Formula; Space group; Case; Theory; Remark; Result
CO* → C* + O* on CO-precovered Mo(321) (9.0 CO/nm²); -; in-plane cell area 1.11 nm²; harmonic transition-state theory on RPBE//rev-vdW-DF2; "the layer has a lower arrangement that the search missed; the surface itself rearranges; counts from the reactant's rearranged layer; the search may have missed a lower arrangement of the layer; any barrier to entering the layer is left out; no saddle was found on the path"; log10(reaction probability per collision from the gas) at 300 °C, site blocking by the layer ignored 0.0
α-cristobalite SiO2(101) with 4.9 single silanols per nm²; -; "band of the C-H stretch of CH2 bonded to two C (mixed with the symmetric C-H stretch of CH2 bonded to two C; one mode per cell) at the reacting site after the step O-H* + Ir(EtCp)(cod) → O-Ir(cod)* + EtCpH (cod = 1,5-cyclooctadiene), 1.6 nm² cell"; rev-vdW-DF2; "not checked against measurements; the product may have lower forms"; IR band intensity per simulation cell (electric field along the surface normal) 1.4 km/mol
Ru/o-ZrO2/Ru stack in short circuit ((111)-oriented Pca2_1 film, (0001)-oriented metal); -; 6 cation planes thick, hcp Ru strained to fit the film, abrupt single-domain model, polarization counted from cubic fluorite, with 1/2 O added for each outermost cation at its top interface, polarized away from the top interface, at the interface that the polarization points away from; r²SCAN+rVV10; not checked against measurements; "film–electrode spacing, measured from the outermost cations to the first electrode plane 3.19 Å; buckling Δz of the first electrode plane 0.26 Å; area-normalized Bader charge of the adjacent half-electrode 5.00 e/nm²; ⟨q_Bader⟩ of the film's outermost O atoms -1.18 e; max. height of film O above the film's terminating cation layer 2.09 Å"
F at a subsurface interstitial site of Ir(100); -; 1.7 F/nm², most stable site at a depth of 2.15–4.3 Å; RPBE on rescaled rev-vdW-DF2 geometries; "the same calculation in rev-vdW-DF2 missed its lab check on pure metals; the real surface reconstructs, unlike this one"; "absorption energy of fluorine with respect to gaseous HF minus half a molecule of H2 (negative values are exothermic) 6.83 eV; E − E(F on surface) 6.59 eV"
solid Fe(C14H8F6) (C14H8F6 has SMILES FC1(F)C(F)(F)C(F)([c-]2cccc2)C1(F)[c-]1cccc1); -; P21/c phase, molecular solid, 4 formula units in each primitive cell; rev-vdW-DF2; this method missed its lab check on differences between like compounds; vibrational zero-point energy of the vapour relative to the solid -2.6 kJ mol⁻¹
HfO2:(Y,W) in the polar Pca2₁ phase, on 6.25% and 3.12% of cation sites respectively; -; fully relaxed, single Hf29Y2WO64 SQS; r²SCAN+rVV10; -; "volume per cation site 33.38 Å³; average polar anion displacement relative to the fluorite structure 0.284 Å"
monoclinic ZrO2; No. 14; Cl–Hf complex (ClO–HfZr), charge 0, spin 1/2, on the O site with 3 Zr at a mean 2.09 Å, about C1 symmetry, nucleus: Zr with 6 O at 2.10 to 2.27 Å and 1 Cl at 2.44 Å, with the most spin; DD-PBE0 on HSE06 geometries; "hardly checked against measurements for such a metal; much of the isotropic part may be the PAW potential's error; the isotropic part is numerically unsure by about 3 MHz; the orbital term is left out, and may be large; the isotropic part lacks core polarization"; ⁹¹Zr isotropic hyperfine coupling constant 68.3 MHz
the reaction Ni(CH2CHCH2)(Cp)* → Ni(CH2CCH2)(Cp)* + H* on Si-terminated NiSi2(111) precovered with 5.2 I per nm²; -; 1.15 nm² cell; optB88-vdW//rev-vdW-DF2; "the same calculation in rev-vdW-DF2 missed its lab check on clean surfaces' barriers; it binds differently on the clean surface; the clean surface's value is doubtful"; transition-state energy relative to that on the clean surface, both referenced to the gas phase 0.74 eV
F-substituted monolayer MoS2 (1.4 F per nm² on S sites); -; recoil ejection of F from the surface, F atom 0.27 Å below the topmost atom, with 3 F-Mo bonds to the surface, recoil along the outward surface normal, 1.40 nm² cell, 0 K; r²SCAN molecular dynamics; "not checked against measurements; the fragment may still share charge with the slab where its flight was stopped"; "energy threshold for recoil-induced ejection (E_thr) 4.90 eV; threshold recoil energy normalized to the frozen-atom removal energy 1.08"
HfZrO4; Pc; C on O's site next to Ti on Hf's site, polar orthorhombic phase, Hf and Zr in alternate (001) planes, charge -1, spin 1/2, on the O site with 2 Hf and 1 Zr at a mean 2.11 Å, about C1 symmetry, nucleus: O with 1 Hf at 2.02 Å, 1 Ti at 2.09 Å and 1 Zr at 2.14 Å, 2.67 Å from the atom with the most spin; PBEsol on HSE06 geometries; this charge is never the stable one; "a_iso(¹⁷O) -7.84 MHz; uniaxial hyperfine constant b of the oxygen-17 nucleus (A∥ = a + 2b) -7.64 MHz; e²qQ/h for ¹⁷O 1.33 MHz; integrated spin magnetization in the atom's Voronoi volume 0.049 electrons"
TaB2; No. 191; interstitial Ge diffusion; r2SCAN; -; "Ge magnetic moment in the lowest-energy configuration 0 μB; relaxation volume in the lowest-energy state 23.5 Å³; shortest Ge-B distance in the lowest-energy state 1.97 Å"
the reaction 3 MoBr4(g) + SiHCl3(g) + 11/2 H2(g) → Mo3Si(s) + 3/2 Br2(g) + 9 HBr(g) + 3 HCl(g); -; -; optB88-vdW//rev-vdW-DF2; this method missed its lab check, putting depositions too far uphill; "E_elec(products) − E_elec(reactants) 6.04 eV; Gibbs free energy change at 200 °C for gaseous reactants and products each at 1 bar 3.57 eV; Gibbs free energy change at 300 °C for gaseous reactants and products each at 1 bar 3.08 eV; Gibbs free energy change at 400 °C for gaseous reactants and products each at 1 bar 2.61 eV"
bare (10-10)-oriented ruthenium surface; -; ordered monolayer of the amine C6H7N (R-NH2 → RNH2*, R = phenyl), grafting density 4.36 molecules/nm², 2 per simulation cell; optB88-vdW on rev-vdW-DF2 geometries; "this kind of calculation missed its lab check; such changes were mostly too negative; noisy by about 0.05 eV"; work function shift ΔΦ on coating -2.18 eV
ordered ZnSe0.25S0.75; No. 215; interstitial As atom (As(i)), ordered alloy; HSE06; -; "nearest-neighbour As–S distance, charge state +1 2.28 Å; nearest-neighbour As–S distance, charge state 0 2.15 Å; nearest-neighbour As–S distance, charge state -1 2.23 Å"
SrTiO3 (amorphous); -; reaction Sr-O + NH3 → Sr-NH2 + H-O of one molecule with one Sr-O bond, one site picked for a low TS, d(Sr–O) = 2.41 Å, CN(attacked Sr) = 7 O, CN(leaving O) = 2 Ti + 1 Sr, angles to the bond at O = 106°, 159°; transition-state theory on r²SCAN+rVV10; "not checked against measurements; a learned potential made the glass; other bonds change too; the search is unsure in glasses with a metal; includes the molecule's move from another atom, where it may react more easily; rough, as the saddle's unstable mode wasn't resolved; the attacked bond doesn't fully break; no tunnelling or back reaction"; "decadic logarithm of the rate coefficient in s⁻¹ for a molecule in the site neighbouring the bond at 400 °C 7.9; decadic logarithm of the rate coefficient in s⁻¹ for a molecule in the site neighbouring the bond at 900 °C 10.1"
hydroxylated rutile SnO2(110) with 4.7 terminal and 4.7 bridging OH groups per nm²; -; "reaction O-SnCl3* + H2O → O-SnCl2(OH)* + HCl (co-reactant's ligand exchange; following O-H* + SnCl4 → O-SnCl3* + HCl; the grafted Sn is bonded to one O and one OH of the surface), A = 1.29 nm² per surface cell"; RPBE//r²SCAN+rVV10; "not checked against measurements; sensitive to the slab's thickness"; "adsorption energy of the reactant before it reacts (negative values mean binding) -0.05 eV; energy change on going from the separated reactants to the separated products 0.46 eV; reaction energy for the lowest-energy site found, between separated reactants and separated products 0.34 eV; pre-desorption reaction energy, from separated reactants to adsorbed products 0.49 eV; desorption energy of the gas-phase product -0.03 eV"
a shorted capacitor of polar (Pca21) HfO2 (001) between W(110) electrodes; -; 8 cation planes thick, bcc W strained to fit the film, abrupt single-domain model, polarization counted from cubic fluorite, with 1 O removed for each outermost cation at its top interface, at the bottom electrode; TASK on r²SCAN+rVV10 geometries; "the same calculation in r2SCAN+rVV10 missed its lab check; includes any change in the interface's bonding"; n-type Schottky barrier for P away from the electrode relative to P toward it -0.81 eV
Ni atom dissolved interstitially in amorphous Y2O3; -; charge state +1, E_F at midgap, averaged over the lowest-energy site of each cell; HSE06 on r²SCAN geometries; "not checked against measurements; a learned potential made the glass; the glass settled further in some cells"; solution energy with a gas-phase Ni atom as reference -3.26 eV
monoclinic Ga2O3; -; Pd at the Ga position (PdGa), charge -1, spin 1, on the Ga site with 6 O at a mean 2.00 Å, about Cs symmetry, nucleus: O with 2 Ga at 1.79 Å and 1 Pd at 2.12 Å, 2.12 Å from the atom with the most spin; PBEsol on HSE06 geometries; -; "a_iso(¹⁷O) -44.0 MHz; uniaxial hyperfine constant b of the oxygen-17 nucleus (A∥ = a + 2b) -6.33 MHz; e²qQ/h for ¹⁷O 6.77 MHz; integrated spin magnetization in the atom's Voronoi volume 0.082 electrons"
one C atom on free-standing graphene with a divacancy whose 4 rim atoms are replaced by N and O in turn; -; -; rev-vdW-DF2 on r²SCAN+rVV10 geometries; "r2SCAN+rVV10 missed the one such barrier measured; changing places with one of the sheet's atoms may be far easier; partly strain, at r2SCAN+rVV10's lattice constant"; "E_TS for permeation (relative to the free atom) -2.27 eV; transition-state energy for passing through, relative to an adatom on the pristine sheet -0.94 eV"
Ir atom dissolved interstitially in amorphous GeO2; -; for q = 0, averaged over cells with only the lowest-energy site of each counted; r2SCAN; "not checked against measurements; a learned potential made the glass"; "dissolution energy relative to bulk Ir 2.88 eV; solution energy with a gas-phase Ir atom as reference -4.22 eV"
Ge(110) surface with all other sites capped by H; -; "band of the bend of GeH bonded to three Ge (mixed with the Ge-B stretch of BH2 bonded to Ge; 7 modes per cell) at the reacting site after the step BH3(g) → BH2* + H* (at two bonded surface atoms (bare Ge and bare Ge)), in-plane cell area of 1.4 nm²"; r²SCAN+rVV10; the product may have lower forms; "lowest harmonic frequency in the band 560 cm^-1; upper end of the band's harmonic frequency range 589 cm^-1"
MgZn3Se4; P-43m; C on Zn's site, an ordered alloy, in the growth that favours it most, with chemical potentials relative to the elements of 0 eV for C and -1.67 eV for Zn; r²SCAN with HSE06 band edges; not checked against measurements; defect formation energy at mid-gap 5.07 eV
amorphous InGaZnO4 (cooled at 3 K/ps); -; "O atom (bonded to 1 In and 2 Ga; 2.98 Å from the defect) at an O vacancy with one H 2.1 Å away (charge -1; as H on metal; the missing O was bonded to 2 In, 1 Ga and 1 Zn; the metals nearest to the vacant site are In at 1.3 Å, In at 2.1 Å, Ga at 2.3 Å, Zn at 2.7 Å and Ga at 3.4 Å)"; HSE06 on r²SCAN geometries; "such values missed their lab check; a learned potential made the glass; metals trap two of the electrons, and in HSE06 such forms are almost never as stable as charge +1"; nuclear quadrupole coupling constant C_Q of ¹⁷O 4.02 MHz